Within DFT (r2SCAN), ilmenite MgIrO₃ is found to have a formation energy of -1.62 eV per atom.
Ba₃TaSb₂As₃ (P6₃/mcm) was studied in DFT (r2SCAN), where its formation energy equals -0.98 eV per atom.
Within r2SCAN+rVV10, LaNiO₃ (R3̄c) is found to have a formation energy of -2.56 eV per atom.
La4Mn2Si2H7 (P4mm) was studied in DFT (r2SCAN), where its formation energy equals -0.70 eV per atom.
Within DFT (r2SCAN), LiLaB₂O₅ (C222₁) is found to have a formation energy of -2.96 eV per atom.
LiThON (P3m1) was studied in DFT (r2SCAN), where its formation energy equals -2.22 eV per atom.
RhTeCl (P2/m) (spin-restricted) was studied in r2SCAN+rVV10, where its formation energy equals -0.43 eV per atom.
Within r2SCAN+rVV10, caesium nickel bromide (P6₃/mmc) is found to have a formation energy of -1.28 eV per atom.
Within DFT (r2SCAN), CaGeSi₃ (R3m) is found to have a formation energy of -0.27 eV per atom.
YNi₃B (Imma) was studied in DFT (r2SCAN), where its formation energy equals -0.46 eV per atom.
calcium difluoride (P4/nmm) was studied in DFT (PBE), where its formation energy equals -3.81 eV per atom. Experimentally, CaF2 (fluorite, Fm-3m) has a formation enthalpy of -1219.6 kJ/mol (298 K).
Ba₂AgWO₆ (I4/m) was studied in DFT (r2SCAN), where its formation energy equals -2.36 eV per atom.
NaBiFe2O5 (P4/mmm) was studied in r2SCAN+U, where its formation energy equals -1.60 eV per atom.
Within DFT (r2SCAN), Na₃TlCeO₅ (C2/m) is found to have a formation energy of -2.06 eV per atom.
Within DFT (r2SCAN), TiNbAl₆ (P4/mmm) is found to have a formation energy of -0.45 eV per atom.
Within HSEsol, TlI-type AgCl (Cmcm) is found to have a formation energy of -0.54 eV per atom. Experiment gives AgCl (chlorargyrite, Fm-3m) a formation enthalpy of -127.07 kJ/mol (298.15 K).
Within DFT (r2SCAN), Li₂MnNiP₂ (P4/nmm) is found to have a formation energy of -0.66 eV per atom.
lithium rhenate(VII) (Fdd2) was studied in r2SCAN+U, where its formation energy equals -2.08 eV per atom. Experiment gives LiReO4 (phase not stated) a formation enthalpy of -253.4 kcal/mol (298 K).
Within hybrid DFT (HSE06), ordered Cs₀.₅Li₀.₅F (C2/c) is found to have a formation energy of -2.90 eV per atom.
YCo₂Ni₃Si₃ (Cmcm) was studied in DFT (r2SCAN), where its formation energy equals -0.60 eV per atom.
ThOTe (P4/nmm) was studied in r2SCAN+D4, where its formation energy equals -2.93 eV per atom.
CsY2AsS2 (P-3m1) was studied in r2SCAN+rVV10, where its formation energy equals -2.06 eV per atom.
NiCoTa₂Te₂ (R3m) was studied in r2SCAN+rVV10, where its formation energy equals -0.24 eV per atom.
Zr₅Ir₅Bi₃Sb₂ (Imm2) was studied in r2SCAN+D4, where its formation energy equals -0.91 eV per atom.
Within DFT (r2SCAN), hexagonal BaTiS3 (P63/mmc) is found to have a formation energy of -1.94 eV per atom.
Ba₈(O₂)₉ (Fmmm) was studied in DFT (r2SCAN), where its formation energy equals -1.89 eV per atom.
aluminum orthotantalate (C2/m) was studied in hybrid DFT (HSE06), where its formation energy equals -3.06 eV per atom.
Within DFT (PBE), rhodium diantimonide (Pnnm) is found to have a formation energy of -0.43 eV per atom.
full-Heusler Ba₂AuSb was studied in r2SCAN+rVV10, where its formation energy equals -1.10 eV per atom.
Within DFT (PBE), Na₂BeSi₅ (I4̄2d) is found to have a formation energy of 0.05 eV per atom.
Ca₂CoFeO₆ (P2₁/c) was studied in r2SCAN+U, where its formation energy equals -2.06 eV per atom.
Within DFT (r2SCAN), tristrontium tungstate (Cc) is found to have a formation energy of -2.99 eV per atom.